When Pd2SiGe2 [R3m, #160] is calculated with DFT-r2SCAN, the calculated density is 6.203 g cm⁻³, the mean NN distance is 2.385 Å, the a-axis length is 3.942 Å, the lattice constant c is 46.10 Å and the mean Pd-site bond distance (CN = 4) is 2.461 Å.

When BeZnSiGeAs4 [C2, #5] (C2 order) is calculated with DFT-HSE06, the calculated density is 4.770 g cm⁻³, the mean NN distance is 2.329 Å, the a-axis length is 7.783 Å, the b-axis length is 10.90 Å, the lattice constant c is 12.32 Å and the ∠(a, c) of the conventional cell is 108.4 deg.

We ran DFT-PBEsol on Mn4AgAl5 [P4/mmm, #123] and found that its calculated density is 5.757 g cm⁻³, its mean NN distance is 2.580 Å, its a-axis length is 2.754 Å, its lattice constant c is 17.59 Å and its mean Ag-site bond distance (CN = 12) is 2.826 Å.

When germanium tetrafluoride [I-43m, #217] is calculated with HSE06+D3, the calculated density is 3.011 g cm⁻³. Experimentally, it has a density of 3.148 g/cm³ (solid).